Computed values

HSE06 hybrid DFT run on trigonal ZnCoBa₂O₂S₂ in No. 156 (remark: doubtful: two programs disagree under PBEsol) finished: mean distance from the Ba site to its 3 nearest neighbours = 2.508 Å